First-principles data

Compound & Case & Method & Remark & Log10 of the rate constant in cm³ molecule⁻¹ s⁻¹ (100 °C, high-pressure limit) & Log10 of the rate constant in cm³ molecule⁻¹ s⁻¹ (200 °C, high-pressure limit) & Log10 of the rate constant in cm³ molecule⁻¹ s⁻¹ (300 °C, high-pressure limit) & Log10 of the rate constant in cm³ molecule⁻¹ s⁻¹ (400 °C, high-pressure limit) \\
\hline
the gas-phase abstraction MoH2(EtCp)2 + CH3 → MoH2(cyclo[C(CHCH3)CHCHCHCH])(EtCp) + CH4 & - & transition-state theory with Eckart tunneling on ωB97M-V//ωB97X-D3(BJ) & not checked against measurements & -18.0 & -17.2 & -16.5 & -16.0 \\
gas-phase ligand exchange Co(acac)2 + SiH(CH3)3 → CoH(acac) + Si(CH3)3(OC(CH3)(CHC(CH3)(O))) & acac: acetylacetonate & transition-state theory with Eckart tunneling on ωB97M-V//ωB97X-D3(BJ) & not checked against measurements & -27.7 & -25.1 & -23.3 & -22.1 \\
the gas-phase insertion MoCp2Cl2 + SiCl2 → Mo(SiCl3)Cp2Cl & - & transition-state theory with Eckart tunneling on r²SCAN-D4//ωB97X-D3(BJ) & the same calculation in ωB97M-V missed its lab check on rates; spin-contaminated; may be far slower at low pressure & -14.3 & -14.7 & -15.0 & -15.1 \\
gas-phase conversion of Mo(CH₂CHCH₂)₄ to Mo(CH₂CHCH₂)₃(SiH₃) via silylation by SiH₄ with release of CH₃CHCH₂ & - & transition-state theory with Eckart tunneling on r²SCAN-D4//ωB97X-D3(BJ) & not checked against measurements; part of the path wasn't followed, so the barrier may be higher & -26.9 & -23.9 & -21.9 & -20.5 \\
ligand-exchange pathway from NiCl₂ + SiH₂Cl₂ to NiHCl + SiHCl₃ in the gas phase & - & transition-state theory with Eckart tunneling on PW6B95-D3(BJ)//ωB97X-D3(BJ) (ωB97X-V for some structures) & not checked against measurements & -18.9 & -17.8 & -17.1 & -16.5 \\
gas-phase insertion Si(CH3)3(N(CH3)2) + GeH2 → CH3GeH2Si(CH3)2N(CH3)CH3 & - & transition-state theory with Eckart tunneling on PBE0-D3(BJ)//ωB97X-D3(BJ) & the same calculation in ωB97M-V missed its lab check on rates; may be far slower at low pressure & -20.7 & -19.6 & -18.8 & -18.3 \\
gas-phase conversion of SiF₄ to SiHCl₂SiF₃ via silylation by SiH₂Cl₂ with release of HF & - & transition-state theory with Eckart tunneling on PW6B95-D3(BJ)//ωB97X-D3(BJ) & not checked against measurements & -55.0 & -46.3 & -40.6 & -36.5 \\
gas-phase reaction Hf(CH3CH(CH3)O)4 + SiH3NHSiH3 → Hf(CH3CH(CH3)O)3(N(SiH3)2) + CH3CH(CH3)OH & second reactant: a molecular model of an imide bridge; surface modeled: silicon nitride & transition-state theory with Eckart tunneling on ωB97M-V//ωB97X-D3(BJ) & not checked against measurements; overstated, as the saddle lies below the reactants & -17.9 & -17.9 & -17.8 & -17.7 \\
gas-phase reaction WO₂ClF + HF → WO₂F₂ + HCl & - & transition-state theory with Eckart tunneling on CCSD(T)//ωB97X-D3(BJ) & the same calculation in ωB97M-V missed its lab check on rates; its basis overbinds saddles with such heavy atoms, so the barrier is probably too low & -18.7 & -17.6 & -16.9 & -16.4 \\
gas-phase reaction SnClI + HI → SnI₂ + HCl & - & transition-state theory with Eckart tunneling on PW6B95-D3(BJ)//ωB97X-D3(BJ) & the same calculation in ωB97M-V missed its lab check on rates; overstated, as the saddle lies below the reactants & -11.9 & -12.2 & -12.4 & -12.5 \\
the gas-phase abstraction Sn(CH3)4 + CH3 → Sn(CH2)(CH3)3 + CH4 & - & transition-state theory with Eckart tunneling on PW6B95-D3(BJ)//ωB97X-D3(BJ) & - & -17.0 & -16.1 & -15.4 & -14.8 \\
gas-phase reaction WBr₄I + HI → WBr₃I₂ + HBr & - & transition-state theory with Eckart tunneling on r²SCAN-D4//ωB97X-D3(BJ) & the same calculation in ωB97M-V missed its lab check on rates; strong spin-orbit coupling is left out & -15.7 & -15.3 & -15.0 & -14.8 \\
the gas-phase protolysis WO(CH3O)F3 + CH3OH → WO(CH3O)2F2 + HF & - & transition-state theory with Eckart tunneling on PBE0-D3(BJ)//ωB97X-D3(BJ) & the same calculation in ωB97M-V missed its lab check on rates; overstated, as the saddle lies below the reactants & -14.6 & -14.7 & -14.7 & -14.7 \\
gas-phase abstraction Rh(acac)(cod) + CH3 → Rh(cyclo[CH2CH2CHCHCH2CHCHCH])(acac) + CH4 & acac: acetylacetonate, cod: 1,5-cyclooctadiene & transition-state theory with Eckart tunneling on ωB97M-V//ωB97X-D3(BJ) & not checked against measurements & -17.4 & -16.6 & -16.0 & -15.5 \\
gas-phase protolysis TaH2Cp2(OH) + H2O → TaHCp2(OH)2 + H2 & - & transition-state theory with Eckart tunneling on PW6B95-D3(BJ)//ωB97X-D3(BJ) & the same calculation in ωB97M-V missed its lab check on rates; part of the path wasn't followed, so the barrier may be higher & -27.5 & -24.6 & -22.6 & -21.2 \\
the gas-phase protolysis Ni(CH2CHCH2)2 + PH3 → Ni(CH2CHCH2)(PH2) + CH3CHCH2 & - & transition-state theory with Eckart tunneling on PBE0-D3(BJ)//ωB97X-D3(BJ) & the same calculation in ωB97M-V missed its lab check on rates & -24.5 & -22.1 & -20.5 & -19.4 \\